Computed values

Formula & Symmetry & Method & Result \\
\hline
Ag2InSn & P4/mmm, tetragonal & PBEsol & lattice constant a 4.383 Å; lattice constant c 4.238 Å \\
ordered Cd0.25Hg0.75Te & P-43m, cubic & r2SCAN & lattice constant a 6.574 Å \\